According to PBEsol, CaCdSe2 [R-3m] has an arithmetic mean of the Voigt and Reuss shear moduli of 27.61 GPa, a Hill-averaged Young's modulus of 71.90 GPa, a second-order elastic constant C11 of 100.3 GPa, a second-order elastic constant C12 of 42.31 GPa and a second-order elastic constant C13 of 42.52 GPa.
According to PET-OMAD-S (machine-learned potential), Sc3GaO [Pm-3m] has an arithmetic mean of the Voigt and Reuss shear moduli of 63.60 GPa, a Hill-averaged Young's modulus of 159.2 GPa, a second-order elastic constant C11 of 201.8 GPa, a second-order elastic constant C12 of 59.12 GPa, a second-order elastic constant C44 of 58.92 GPa and a Poisson's ratio (Voigt–Reuss–Hill average) of 0.251.
At the PBEsol level, HgBa2AsSb [P2_1/m] shows an arithmetic mean of the Voigt and Reuss shear moduli of 13.52 GPa, a Hill-averaged Young's modulus of 34.82 GPa, a Poisson's ratio (Voigt–Reuss–Hill average) of 0.288, a longitudinal sound speed in the polycrystalline material of 2.678 km/s, a vt (polycrystal) of 1.462 km/s and a θD from elastic constants of 148.0 K.
According to PET-OMat-S (machine-learned potential), AgMgKTe2 [I-4m2] has an arithmetic mean of the Voigt and Reuss shear moduli of 6.35 GPa, a Hill-averaged Young's modulus of 17.19 GPa, a second-order elastic constant C11 of 45.81 GPa, a second-order elastic constant C12 of 6.09 GPa, a second-order elastic constant C13 of 9.87 GPa and a second-order elastic constant C33 of 35.03 GPa.
At the PET-OMat-S (machine-learned potential) level, Ni3PdGe2 [P4mm] shows an arithmetic mean of the Voigt and Reuss shear moduli of 32.33 GPa, a Hill-averaged Young's modulus of 90.95 GPa, a second-order elastic constant C11 of 185.2 GPa, a second-order elastic constant C12 of 159.3 GPa, a second-order elastic constant C13 of 124.9 GPa and a second-order elastic constant C33 of 282.2 GPa.
At the r2SCAN level, Mg6TaNbN6 [Amm2] shows an arithmetic mean of the Voigt and Reuss shear moduli of 54.25 GPa, a Hill-averaged Young's modulus of 139.7 GPa, a highest zone-center phonon frequency of the computed cell of 853.8 1/cm, a mixing enthalpy with respect to Cmcm Mg3TaN3 and Cmcm Mg3NbN3 of 0.039 meV atom⁻¹, a Poisson's ratio (Voigt–Reuss–Hill average) of 0.287 and a longitudinal sound speed in the polycrystalline material of 6.314 km/s.
At the PET-MAD-S 1.6 (machine-learned potential) level, Sn2GeSi6C [Cm] shows an arithmetic mean of the Voigt and Reuss shear moduli of 49.50 GPa, a Hill-averaged Young's modulus of 123.7 GPa, a highest zone-center phonon frequency of the computed cell of 584.9 1/cm, a mixing enthalpy with respect to Cm Ge3Si6C and Cm Sn3Si6C of 48.89 meV atom⁻¹, a Poisson's ratio (Voigt–Reuss–Hill average) of 0.249 and an empirical-model Hv of 7.475 GPa.
According to MACE-MPA-0+D3(BJ) (machine-learned potential), AlAsSnSe [P3m1] has an arithmetic mean of the Voigt and Reuss shear moduli of 13.92 GPa, a Hill-averaged Young's modulus of 34.59 GPa, a second-order elastic constant C11 of 72.92 GPa, a second-order elastic constant C12 of 23.45 GPa, a second-order elastic constant C13 of 9.24 GPa and a second-order elastic constant C33 of 19.19 GPa.
According to r2SCAN, ordered GeS0.25Se0.75 [Pmmm] has an arithmetic mean of the Voigt and Reuss shear moduli of 47.76 GPa, a Hill-averaged Young's modulus of 114.6 GPa, a Poisson's ratio (Voigt–Reuss–Hill average) of 0.200, a longitudinal sound speed in the polycrystalline material of 4.864 km/s, a vt (polycrystal) of 2.978 km/s and a θD from elastic constants of 351.7 K.
According to PET-OMat-S (machine-learned potential), In2NiCo2 [R3m] has an arithmetic mean of the Voigt and Reuss shear moduli of 26.94 GPa, a Hill-averaged Young's modulus of 74.96 GPa, a second-order elastic constant C11 of 196.4 GPa, a second-order elastic constant C12 of 84.04 GPa, a second-order elastic constant C13 of 79.27 GPa and a second-order elastic constant C33 of 160.1 GPa.
According to PET-OMat-S (machine-learned potential), V4CP2N [P-3m1] has an arithmetic mean of the Voigt and Reuss shear moduli of 121.9 GPa, a Hill-averaged Young's modulus of 306.2 GPa, a second-order elastic constant C11 of 320.8 GPa, a second-order elastic constant C12 of 113.1 GPa, a second-order elastic constant C13 of 162.1 GPa and a second-order elastic constant C33 of 393.8 GPa.
According to PET-MAD-S 1.6 (machine-learned potential), SnTi2Hf [Pmmm] has an arithmetic mean of the Voigt and Reuss shear moduli of 53.03 GPa, a Hill-averaged Young's modulus of 136.2 GPa, a Poisson's ratio (Voigt–Reuss–Hill average) of 0.284, a longitudinal sound speed in the polycrystalline material of 4.576 km/s, a vt (polycrystal) of 2.514 km/s and a θD from elastic constants of 310.3 K.